Computed values

| crystal | space group | system | method | remark | result |
|---|---|---|---|---|---|
| B (interstitial) at the CSL interface between WSi2(110) (tetragonal) and TaN(0001) (WC prototype, Ta-terminated) | - | 0.71 nm² of interface per solute atom, surface cell ratio 4:9, relative rotation 0.2°, residual TaN strain 3.1% / 2.3% | PBEsol | not checked against measurements; an idealized interface, with no sites tried inside the TaN | E_seg at the most stable site, relative to a bulk WSi2 interstitial site (negative = bound) -2.41 eV |
| cubic BN | No. 216 | substitutional manganese on the boron site (MnB), charge +1, spin 1/2, about D2d symmetry, nucleus: Mn with 4 N at 1.75 Å, part of the defect and with the most spin | HSE06 | not checked against measurements | C_Q(⁵⁵Mn) 98.2 MHz; η_EFG 0.00 |
| cubic GaSb | No. 216 | Sb primary knock-on atom (PKA), 17.2 eV transferred to an atom coordinated to 4 Ga, single event, 144 atoms per cell, 0 K, initial momentum along [-0.08 -1 -0.75], 33° off the direction to a bonded atom, Sb lying 4.3 Å downrange at a lateral offset of 0.7 Å | RPBE on r²SCAN geometries | not checked against measurements | total formation energy of the relaxed residual defects 2.81 eV |
| trigonal Ta2N | No. 162 | sulfur interstitial (S_{i}), S pushes one N aside and takes its lattice position, H2S/H2 atmosphere at 1 bar of each gas, barring compound formation | r²SCAN+rVV10 on rescaled r²SCAN geometries | not checked against measurements; the lowest interstitial has a host atom off its site, which may take a high barrier to reach; in the undisturbed crystal it would dissolve less, bind to vacancies more strongly and perhaps move faster | log10 of the sulfur solubility (atoms per host atom) at 100 °C -40.7; log10 of the sulfur solubility (atoms per host atom) at 400 °C -24.0; log10 of the sulfur solubility (atoms per host atom) at 800 °C -16.1 |
| OH on Se's site in free-standing monolayer SnSe (puckered) | - | - | dielectric-dependent range-separated hybrid r²SCAN | such values missed their lab check | E(+/-) - E_VBM 1.36 eV; E_CBM - E(+/-) 0.83 eV; CTL (+1/-1) w.r.t. vacuum -3.72 eV |
| surface reaction SiI2_ads → SiI_ads + I_ads on Ti5Si3(0001), Si/Ti termination | - | - | harmonic transition-state theory on optB88-vdW//rev-vdW-DF2 | the same calculation in rev-vdW-DF2 missed its lab check on barriers; the program warned about an electronic state; further bonds break past the saddle | base-10 logarithm of the forward reaction rate constant in s⁻¹ at 200 °C 2.5; base-10 logarithm of the forward reaction rate constant in s⁻¹ at 300 °C 4.3; base-10 logarithm of the forward reaction rate constant in s⁻¹ at 400 °C 5.6; common logarithm of the rate constant of the back reaction in s⁻¹ per site, at 300 °C and unit coverages -3.8; reactive sticking coefficient at 300 °C (log10) 0.0 |
| hydroxylated (001) surface of anatase TiO2 with 4.7 terminal OH groups per nm² | - | Mg atom (in C5H5Mg; bonded to 5 C, and to 3 O of the surface) of the adsorbed product of the step O-H* + MgCp2 → O-Mg(C5H5)* + CpH, θ = 0.78 nm⁻² | PBEsol ΔSCF on r²SCAN+rVV10 geometries | its lab check passed, but had no case like this; the real surface's full reconstruction is left out; its calibration, in a metal, may not carry over; the product may have lower forms | binding energy E_b of the magnesium 2p3/2 level with respect to the vacuum level of the surface without adsorbates (calibrated to one measured line) 55.34 eV |
| crystalline SiO2 in the α-cristobalite form, (101) face, with 4.9 F atoms/nm² | - | ligand transfer F* + Si(CH3)3(OCH3) → OCH3* + SiF(CH3)3, which hands OCH3 to a top Si atom (originally bonded to 3 O and 1 F), periodic surface cell, 1.63 nm² in area | rev-vdW-DF2//r²SCAN+rVV10 | r2SCAN+rVV10 missed its lab check on barriers; a higher saddle may lie on the way | ΔE‡ relative to the adsorbed state 1.15 eV; apparent activation barrier relative to the separated reactants 0.77 eV; reverse reaction barrier with the products still adsorbed 1.30 eV; overall activation energy with desorption included, taken as the largest climb from any state to a later one 1.15 eV |